With rVV10, we obtain for orthorhombic Li3Ca3Zn5Sn (Imm2, No. 44) (remark: doubtful: it includes the strain energy of another functional's geometry) a ΔH_mix relative to Ca6Zn5Sn (Immm) and Li6Zn5Sn (Immm) of 50.49 meV per atom.